{"compound": "rhombohedral LaAlO3", "space_group": "R-3c", "system": "Sn_{Al} defect, defect charge of -1", "method": "r²SCAN", "remark": "such values missed their lab check, which had only other elements", "mean initial-state La 3d binding energy shift of 2 atoms at 3.1 Å from the defect centre, relative to the pristine crystal [eV]": -0.44, "initial-state La 3d BE shift vs. pristine bulk (2-atom average, 3.4 Å from defect center, 3rd highest value of 3 site types there) [eV]": -0.59, "initial-state La 3d core-level binding energy shift relative to the pristine crystal for an atom 3.4 Å from the defect center (2nd highest value among 3 inequivalent site types at that distance) [eV]": -0.40, "La 3d binding energy shift from the defect-free crystal in the initial-state approximation, for one atom 3.4 Å from the defect centre (highest value of 3 site types at this distance) [eV]": -0.34, "mean initial-state La 3d binding energy shift of 2 atoms at 3.5 Å from the defect centre, relative to the pristine crystal [eV]": -0.21, "mean initial-state Al 2p binding energy shift of 2 atoms at 3.7 Å from the defect centre, relative to the pristine crystal [eV]": -0.36}